TiHfN2S (I4mm, tetragonal), +1% biaxial strain in the (001) plane by LC-ωPBE+SOC -> lowest optical phonon at the zone centre (negative if imaginary) 58.24 cm⁻¹
Ga2InAsSb2 (P3m1, trigonal), -3% biaxial strain in the (10-10) plane by MACE-MPA-0 (machine-learned potential) -> lowest optical phonon at the zone centre (negative if imaginary) 33.29 cm⁻¹
ordered Ba0.5Sr0.5Zn2 (P6/mmm, hexagonal) by DFT-PBEsol -> lowest optical phonon at the zone centre (negative if imaginary) 62.02 cm⁻¹, resistivity from phonons at 300 K (in the basal plane) 37.08 μΩ cm, resistivity from phonons at 300 K (along c) 82.04 μΩ cm, electron-phonon coupling constant λ 0.891, electrons' mean free path at 300 K 3.709 nm
Rh3CoS8 (R-3m, rhombohedral) by r2SCAN+rVV10 -> lowest optical phonon at the zone centre (negative if imaginary) -132.2 cm⁻¹
PtNbS3Se (P3m1, trigonal) by rVV10 -> lowest optical phonon at the zone centre (negative if imaginary) 30.80 cm⁻¹
GaAlIn2Se4 (P1, triclinic) by DFT-r2SCAN (remark: doubtful: this method may have relaxed the cell to another structure than the given one) -> lowest optical phonon at the zone centre (negative if imaginary) 16.62 cm⁻¹
NiAs-type IrSb by DFT-PBEsol -> lowest optical phonon at the zone centre (negative if imaginary) 51.46 cm⁻¹
CaCl4 (P-1) by DFT-PBEsol -> lowest optical phonon at the zone centre (negative if imaginary) 42.85 cm⁻¹, mean electronic relative permittivity 3.890, long-wavelength refractive index (mean over directions) 1.972
GaMnP2O8 (C2, monoclinic) by DFT-HSE06 -> lowest optical phonon at the zone centre (negative if imaginary) 75.74 cm⁻¹
SnTaS2Se2 (P3m1, trigonal) by r2SCAN+D3(BJ) -> lowest optical phonon at the zone centre (negative if imaginary) -57.03 cm⁻¹
ScZn2SbO6 (R3), +1.2% uniaxial strain along [0001] by DFT-r2SCAN -> lowest optical phonon at the zone centre (negative if imaginary) 98.95 cm⁻¹, mean electronic relative permittivity 4.226, long-wavelength refractive index (mean over directions) 2.056, birefringence (extraordinary less ordinary index) -0.020
monoclinic HfO2, -1% biaxial strain in the (010) plane by DFT-PBEsol -> lowest optical phonon at the zone centre (negative if imaginary) 133.1 cm⁻¹, mean lattice thermal conductivity at 300 K 14.35 W/(m K), mean lattice thermal conductivity at 300 K with a single isotope of each element 14.41 W/(m K) [measured: unstrained HfO2 (monoclinic, P21/c): thermal conductivity 1.14 W/(m K)]
GaInB2N4 (Amm2, orthorhombic) by DFT-r2SCAN -> lowest optical phonon at the zone centre (negative if imaginary) 122.3 cm⁻¹, mean electronic relative permittivity 5.908, long-wavelength refractive index (mean over directions) 2.431
t-Se by r2SCAN+D3(BJ) -> lowest optical phonon at the zone centre (negative if imaginary) 107.1 cm⁻¹, mean lattice thermal conductivity at 300 K 2.042 W/(m K), lattice thermal conductivity along the c axis at 300 K 4.514 W/(m K), mean lattice thermal conductivity at 300 K with a single isotope of each element 2.079 W/(m K) [measured: thermal conductivity 0.02 W/(cm K), or 2 W/(m K) (hexagonal, 300 K), thermal conductivity 4.52 W/(m K) (A8, along c)]
AgBS2 (I-42d, tetragonal) by DFT-PBEsol -> lowest optical phonon at the zone centre (negative if imaginary) 40.45 cm⁻¹, mean electronic relative permittivity 8.058, long-wavelength refractive index (mean over directions) 2.839
InNb5 (P4/mmm, tetragonal), +1.2% biaxial strain in the (001) plane by DFT-HSE06 -> lowest optical phonon at the zone centre (negative if imaginary) 91.08 cm⁻¹
NiCo4 (Immm, orthorhombic), +2.4% biaxial strain in the (100) plane by DFT-PBEsol -> lowest optical phonon at the zone centre (negative if imaginary) 115.8 cm⁻¹
InZrSc2 (P4/mmm, tetragonal), +1% biaxial strain in the (001) plane by DFT (LDA) -> lowest optical phonon at the zone centre (negative if imaginary) 109.3 cm⁻¹
In4Cu2Ni (R-3m, rhombohedral) by SevenNet-0 (machine-learned potential) -> lowest optical phonon at the zone centre (negative if imaginary) 60.82 cm⁻¹
ZnRu2Nb (Fm-3m, cubic), at 10 GPa by DFT-r2SCAN -> lowest optical phonon at the zone centre (negative if imaginary) 196.8 cm⁻¹
Lu4CNO2 (I4/mmm, tetragonal) by MACE-MPA-0 (machine-learned potential) -> lowest optical phonon at the zone centre (negative if imaginary) 113.0 cm⁻¹
Mg2Zn (I4/mcm, tetragonal) by DFT-r2SCAN -> lowest optical phonon at the zone centre (negative if imaginary) 117.1 cm⁻¹
Mg5BaP4 (P-3m1, trigonal) by optB88-vdW -> lowest optical phonon at the zone centre (negative if imaginary) 80.15 cm⁻¹
K2NaLiSSe (Pmm2), +1% biaxial strain in the (100) plane, other dimensions held by DFT-r2SCAN -> lowest optical phonon at the zone centre (negative if imaginary) 72.87 cm⁻¹, mean electronic relative permittivity 3.451, long-wavelength refractive index (mean over directions) 1.858
K2TlVSe4 (I-42m), +2% uniaxial strain along [001] by DFT-r2SCAN -> lowest optical phonon at the zone centre (negative if imaginary) 41.64 cm⁻¹
In3Y6PN2 (C2/m, monoclinic) by PET-OMat-S (machine-learned potential) -> lowest optical phonon at the zone centre (negative if imaginary) 53.26 cm⁻¹
CuPt5Zn2 (I4/mmm, tetragonal) by PET-OMAD-S (machine-learned potential) -> lowest optical phonon at the zone centre (negative if imaginary) 41.25 cm⁻¹
Be2HgCd2S5 (R3m, rhombohedral) by DFT-PBEsol -> lowest optical phonon at the zone centre (negative if imaginary) 25.12 cm⁻¹
Mo2N (R-3m, rhombohedral) by DFT-HSE06 -> lowest optical phonon at the zone centre (negative if imaginary) 133.0 cm⁻¹
Zr3Ga (P63/mmc) by PET-OMAD-S (machine-learned potential) -> lowest optical phonon at the zone centre (negative if imaginary) 81.19 cm⁻¹
GaIn2AsSb2 (P3m1, trigonal), -1.5% biaxial strain in the (0001) plane by SG4 -> lowest optical phonon at the zone centre (negative if imaginary) 19.52 cm⁻¹
B4PAsSb2 (Pmm2, orthorhombic) by DFT-PBEsol -> lowest optical phonon at the zone centre (negative if imaginary) 107.2 cm⁻¹